Compound & Space group & System & Functional & Result \\
\hline
triclinic Sn$_5$Ge$_2$Si$_5$ & P1 & - & HSE06 & calculated energy gap between occupied and unoccupied states 0.023 eV \\
HfZr3Nb2V2N8 & P1 & - & SOGGA & volume per atom 10.7 Å3/atom \\
tetragonal NbSn$_2$(101) surface & I4/mcm & 8.6 Å film & optPBE-vdW & density of states N(E) averaged over approximately E$_F$ ± 0.2 eV 0.615 states/eV per atom \\
orthorhombic Ge$_2$N$_2$O & Cmc2$_1$ & O-site Br, 12.5% Br & HSE06 & calculated widest band gap in the vicinity of the Fermi level 3.864 eV; calculated energy gap between occupied and unoccupied states 0.000 eV \\